Calculations on a Mg-on-Mo antisite defect (Mg_Mo) in double perovskite Ba2MgMoO6 with HSE06 (remark: further charges may be stable) yield a (4-/3-) thermodynamic transition level above the valence band edge of 2.02 eV and a (4-/3-) thermodynamic transition level below the conduction band edge of 1.44 eV.